Simulation summary

Li2MgCd [F-43m] by r2SCAN → formation energy -0.18 eV/atom